With PBEsol on r2SCAN geometries, we obtain for a single interstitial Co atom in a-Y$_{2}$Si$_{2}$O$_{7}$ (lowest-energy site per supercell, averaged over supercells) (remark: not checked against measurements; a learned potential made the glass) a (+2/+3) triple donor level above the valence band of 0.53 eV, a (+1/+2) double donor level above the valence band of 2.14 eV, a (0/+1) donor level above the valence band of 2.69 eV and a (-1/0) acceptor level above the valence band of 3.40 eV.
With r²SCAN, we obtain for rhenium incorporated on the gallium sublattice in gallium monophosphide (N↑ − N↓ equivalent to 0 μB at q = 0 and 1 μB at q = -1) (remark: this method missed its lab check) a (-1/0) acceptor level above the valence band of 1.52 eV and a (-1/0) acceptor level below the conduction band of 0.32 eV.
Calculations on Zr on Al's site next to Zr on Al's site in alpha-Al2O3 (space group R-3c) (in its lowest form at each charge) with r²SCAN (remark: the spin is unsure; its two charges lie on unlike sites or axes; not checked against measurements) yield a (-1/0) acceptor level above the valence band of 5.78 eV, a pressure coefficient of the energy separation from the VBM up to the (0/-1) level of 21 meV/GPa and a d(E$_{C}$ − E$_{T}$)/dp, 0/-1 level of 28 meV/GPa.
Calculations on an added Ta atom in a-SiN:H (H content 20 at.%) (lowest-energy site per supercell, averaged over supercells) with r²SCAN (remark: not checked against measurements; the glass is a bond-switching model) yield a (+1/+2) double donor level above the valence band of 0.55 eV and a (0/+1) donor level above the valence band of 2.16 eV.
With r2SCAN with HSE06 band edges, we obtain for bismuth incorporated on the boron sublattice in boron nitride (space group F$\bar{4}$3m) (remark: spin-orbit coupling matters here, and is left out; not converged with the cell's size; the host's gap may be too narrow) a (0/+1) donor level above the valence band of 3.97 eV and a (0/+1) donor level below the conduction band of 1.82 eV.
Calculations on copper incorporated on the hafnium sublattice in hafnium zirconate (space group Cmmm) with DD-RSH-CAM (remark: less sure for a partly filled d or f shell; this method missed its lab check) yield a (-3/-2) triple acceptor level above the valence band of 5.39 eV and a (-3/-2) triple acceptor level below the conduction band of 1.13 eV.
Calculations on Y on Ti's site in anatase TiO2 (space group I41/amd) (net spin 1 μB at charge 0 and 0 μB at charge -1) with DD-r2SCAN (remark: the same atoms are lower as another defect) yield a (-1/0) acceptor level above the valence band of 1.19 eV and a (-1/0) acceptor level below the conduction band of 2.78 eV.
Calculations on rhenium incorporated on the titanium sublattice in lead zirconate titanate 50/50 (space group R3m) with G₀W₀@r2SCAN + r2SCAN relaxation energies (remark: spin-orbit coupling matters here, and is left out; less sure for a partly filled d or f shell; a charge may not be stable; the host's gap is unsure; not converged with the cell's size; not checked against measurements) yield a (+2/+3) triple donor level above the valence band of 1.92 eV.
With HSE06, we obtain for iridium incorporated on the tin sublattice in rutile tin(IV) oxide (space group P4$_{2}$/mnm) (N↑ − N↓ equivalent to 2 μB at q = +1 and 1 μB at q = 0) a (0/+1) donor level above the valence band of 1.73 eV and a (0/+1) donor level below the conduction band of 1.13 eV.
Calculations on gold incorporated on the indium sublattice in InAlP$_{2}$ (space group P$\bar{4}$m2) with r2SCAN with HSE06 band edges (remark: spin-orbit coupling matters here, and is left out; less sure for a partly filled d or f shell) yield a (0/+1) donor level above the valence band of 0.35 eV, a (0/+1) donor level below the conduction band of 1.92 eV, a (-1/0) acceptor level above the valence band of 0.73 eV, a (-1/0) acceptor level below the conduction band of 1.54 eV, a (-2/-1) double acceptor level above the valence band of 1.33 eV and a (-2/-1) double acceptor level below the conduction band of 0.93 eV.
Calculations on a vacancy of Se next to a vacancy of Zn in zinc-blende ZnSe (space group F-43m) (in its lowest form at each charge) with r²SCAN (remark: not checked against measurements) yield a (-2/0) transition level above the valence band of 1.64 eV, a pressure coefficient of the energy separation from the VBM up to the (0/-2) level of -132 meV/GPa and a d(E$_{C}$ − E$_{T}$)/dp, 0/-2 level of 198 meV/GPa.
With r²SCAN, we obtain for the niobium–nitrogen complex (Nb$_\text{Hf}$–N$_\text{i}$) in monoclinic hafnium(IV) oxide (space group P2$_{1}$/c) (ground-state configuration in each charge state) (remark: not checked against measurements) a (0/+2) transition level above the valence band of 1.44 eV, a pressure coefficient of the energy separation from the VBM up to the (+2/0) level of 17 meV/GPa and a d(E$_{C}$ − E$_{T}$)/dp, +2/0 level of -12 meV/GPa.